DFT results

formula	case	functional	remark	¹⁷O quadrupole coupling constant (C_Q) [MHz]
a-In–Ga–Zn–O with cation ratio In:Ga:Zn = 5:1:6	O atom (bonded to 3 In and 1 Zn; 2.71 Å from the defect) at an O vacancy (charge 0; the missing O was bonded to 2 In and 2 Zn; nearest metals In at 1.6 Å, In at 1.9 Å, Zn at 2.3 Å, Zn at 2.7 Å and Zn at 2.9 Å)	LAK on r2SCAN geometries	such values missed their lab check; a learned potential made the glass; the sign means little, as η is near 1	1.23
amorphous ternary oxide containing gallium and zinc in a mole ratio of 5 to 1	O atom (bonded to 3 Ga at 1.85 to 1.97 Å), defect-free, quenched sample 4	LAK on r2SCAN geometries	such values missed their lab check; a learned potential made the glass	3.20